Simulation summary

When Ru<sub>3</sub>Mo<sub>4</sub> (#139) is calculated with MACE-MPA-0 (machine-learned potential) (remark: doubtful: it relaxed to a cell whose proportions differ from the given one's by over 8%), the formation energy is 0.20 eV per atom.
We ran r2SCAN+D3(BJ)-ATM on YPdAl5 (P4/mmm) and found that its formation energy is -0.55 eV per atom.
We ran PBEsol on CsErO<sub>2</sub> (#166) and found that its formation energy is -2.57 eV per atom.
When Ta2O5 (I4/mmm) is calculated with TPSS, the formation energy is -2.69 eV per atom. In experiments on Ta2O5 (phase not stated), the formation enthalpy is -2100 kJ/mol (298 K).
When Cu<sub>2</sub>HgPbS<sub>2</sub>Te<sub>2</sub> (#42) is calculated with r2SCAN, the formation energy is -0.19 eV per atom.
We ran HSE06 on LuGaSn2 (P4/nmm) and found that its formation energy is -0.35 eV per atom.
When Pt<sub>2</sub>NiAl<sub>3</sub> (#160) is calculated with HSE06, the formation energy is -0.72 eV per atom.
When MgCd3TeSe3 (R3m) is calculated with MACE-MPA-0 (machine-learned potential), the formation energy is -0.72 eV per atom.
We ran vdW-DF2 on InSiTe<sub>3</sub> (#162) and found that its formation energy is -0.18 eV per atom.
We ran PBEsol on HfTiCSi (#160) and found that its formation energy is -0.76 eV per atom.
When KTaO<sub>2</sub> (#194) is calculated with PBEsol, the formation energy is -2.19 eV per atom.
We ran HSE06 on Fe<sub>6</sub>Ga<sub>2</sub>N (#225) (remark: doubtful) and found that its formation energy is -0.02 eV per atom.
When Mg3InSn4 (Pmmm) is calculated with r2SCAN, the formation energy is -0.02 eV per atom.
We ran MACE-MPA-0 (machine-learned potential) on Pb<sub>3</sub>Te<sub>4</sub> (#12) and found that its formation energy is -0.31 eV per atom.
When Zn2AgS4 (Fd-3m) is calculated with SevenNet-0 (machine-learned potential), the formation energy is -0.11 eV per atom.
When AgAl (Cmmm) is calculated with r2SCAN, the formation energy is 0.13 eV per atom.
When ScInTeS5 (P1) is calculated with MS1 (remark: doubtful: it includes the strain energy of another functional's geometry), the formation energy is -0.69 eV per atom.
When InYZn (#189) is calculated with r2SCAN, the formation energy is -0.55 eV per atom.
We ran r2SCAN on ordered MgS<sub>0.5</sub>Se<sub>0.5</sub> (#59) and found that its formation energy is -1.56 eV per atom.
When AgZnCdTlS<sub>4</sub> (#39) is calculated with PBEsol, the formation energy is -0.42 eV per atom.
When CaCu<sub>3</sub>Si<sub>2</sub> (#191) is calculated with PBEsol, the formation energy is -0.27 eV per atom.
We ran r2SCAN on MgPo (F-43m) and found that its formation energy is -0.78 eV per atom.
When fluorite-type silicon dioxide is calculated with r2SCAN, the formation energy is -1.71 eV per atom. In experiments on SiO2 (cristobalite), the formation enthalpy is -909.5 kJ/mol (298 K).
When FrLi<sub>3</sub>S<sub>2</sub> (#164) is calculated with vdW-DF2, the formation energy is -1.27 eV per atom.